| formula | space group | case | method | remark | result | expt. |
|---|---|---|---|---|---|---|
| In2Ga5P2Sb5 | Cm | - | PET-OMAD-S (machine-learned potential) | - | GH 26.16 GPa; VRH Young's modulus 66.94 GPa | - |
| monoclinic ZrGeSi4N8 | Pm, no. 6 | - | GFN1-xTB (tight binding) | doubtful | hole effective mass mh* harmonically averaged over directions 2.275 mₑ | - |
| diamond-cubic Ge | Fd-3m | - | GGA-PBE | - | bulk modulus B 61 GPa | bulk modulus = 77 GPa (diamond structure, single crystal) |
| tetragonal AlLaPbO4 | I4mm, no. 107 | - | GGA-PBE | - | hole effective mass mh* harmonically averaged over directions 0.661 mₑ | - |
| rhombohedral BiSbS3 | R3m, no. 160 | +1.5% uniaxial strain along [1-100] | PBE+D3(BJ) | - | E_strained − E_unstrained 1.194 meV atom⁻¹; longitudinal stress in uniaxial tension (+) or compression (−) 1.109 GPa | - |
| rhombohedral SnFe2BaO6 | R3, no. 146 | - | GGA-PBEsol | - | magnetic moment per atom 0.00 Bohr magnetons per atom | - |
| triclinic WO3 | P1, no. 1 | -0.75% biaxial strain in the (001) plane | BLYP | - | hole effective mass mh* harmonically averaged over directions 2.550 mₑ | - |
| monoclinic TaNbO4 | P2_1/c, no. 14 | at 4 GPa | GGA-PBE | - | cell volume per atom 10.8 Å³/atom | - |
| orthorhombic Sb4Se3Te3 | Pmn2_1, no. 31 | +1% biaxial strain in the (010) plane, other dimensions held | r2SCAN+D3(BJ) | - | calculated VBM–CBM gap 0.49 eV | unstrained Sb2Se1.5Te1.5 (alloy): optical gap = 0.09 eV (optical properties) |
| tetragonal Sc2ZnSiO6 | I4/m, no. 87 | - | r2SCAN+D3(BJ) | - | formation energy from the elements -2.90 eV/atom | - |
| Na2ScBiSb | P4/nmm | +1.6% biaxial strain in the (001) plane | GGA-PBEsol | doubtful | E_strained − E_unstrained 4.185 meV atom⁻¹ | - |
| L10 PtFe | - | - | r²SCAN | doubtful: it includes the strain energy of another functional's geometry | energy per atom referenced to the CsCl-type structure -157.1 meV atom⁻¹ | - |
| Cu2O | Pn-3m | - | HSE | - | calculated VBM–CBM gap 2.22 eV | band gap = 2.1 eV (298 K) |
| trigonal In2Cu3Li | P-3m1, no. 164 | - | PET-MAD-S 1.6 (machine-learned potential) | - | second-order elastic constant C44 22.43 GPa | - |
| Co3Fe | Pm-3m | - | GGA-PBE | - | formation energy from the elements 0.01 eV/atom | - |
| cubic ZnMg3Te4 | P-43m, no. 215 | +2% biaxial strain in the (111) plane | TPSS | - | electron effective mass 0.17 mₑ | - |
| trigonal Zn3CdS4 | P3m1, no. 156 | +0.8% uniaxial strain along [0001] | GGA-PBE | - | E_strained − E_unstrained 0.487 meV atom⁻¹; longitudinal stress in uniaxial tension (+) or compression (−) 0.873 GPa | - |
| In2AlGaTe6 | P1 | - | GGA-PBE | - | hole effective mass mh* harmonically averaged over directions 0.318 mₑ | - |
| monoclinic SnGeS2 | Cm, no. 8 | - | revPBE | - | lowest Γ-point phonon frequency excluding acoustic modes (imaginary reported as negative) 72.92 cm^-1 | - |
| MgSnO2 | - | 2D sheet, +1% biaxial strain in its plane | GGA-PBE | - | calculated VBM–CBM gap 2.24 eV | - |
| orthorhombic GaIn2Sb3 | Imm2, no. 44 | - | GGA-PBEsol | - | ρ_calc 5.662 g cm⁻³; mean distance to the closest neighbouring atom 2.707 Å; length of lattice vector a 4.507 Å; unit cell dimension b 13.53 Å; c 6.393 Å; average Ga-site bond length (4 nearest neighbors) 2.667 Å | - |
| tetragonal MoW7 | P-4m2, no. 115 | - | PET-OMat-S (machine-learned potential) | - | formation energy from the elements 0.11 eV/atom | - |
| trigonal Ga2SbB3N6 | P3m1, no. 156 | - | GGA-PBE | - | ρ_calc 5.477 g cm⁻³; mean distance to the closest neighbouring atom 1.717 Å; length of lattice vector a 2.891 Å; c 15.82 Å; average Sb-site bond length (4 nearest neighbors) 2.286 Å | - |
| rhombohedral In2SeS | R3m, no. 160 | - | PBE+D3(BJ) | - | ρ_calc 5.143 g cm⁻³; mean distance to the closest neighbouring atom 2.592 Å; length of lattice vector a 3.949 Å; average In-site bond length (4 nearest neighbors) 2.640 Å | - |
| rhombohedral Hg2SeTe | R3m, no. 160 | - | GGA-PBEsol | - | bulk modulus B 46 GPa | - |
| Mg2BeZnTe4 | R3m | - | MACE-MPA-0 (machine-learned potential) | without LO-TO splitting | maximum zone-center phonon frequency (no LO-TO splitting) 478 cm^-1 | - |
| TaWS2Se2 | - | sheet | r²SCAN | - | DOS within ~0.2 eV of EF 0.392 states/eV per atom | - |
| As2Te3 | - | sheet, +1.5% uniaxial strain along a shortest lattice vector | GGA-PBE | - | conduction band minimum below the vacuum level 4.10 eV | - |
| trigonal Sn2TaS5Se | P3m1, no. 156 | - | optB88-vdW | - | DOS within ~0.2 eV of EF 0.259 states/eV per atom | - |
| trigonal In4TeSe2S | P3m1, no. 156 | - | r2SCAN+rVV10 | - | formation energy from the elements -0.60 eV/atom | - |
| ScInO3 | P63/mmc | +3% biaxial strain in the (10-10) plane | CHGNet 0.3.0 (machine-learned potential) | - | E_strained − E_unstrained 11.81 meV atom⁻¹; direction-averaged in-plane stress σip (positive for tension) 4.702 GPa | - |
| YIr5 | P6/mmm | - | r²SCAN | - | DOS within ~0.2 eV of EF 1.184 states/eV per atom | - |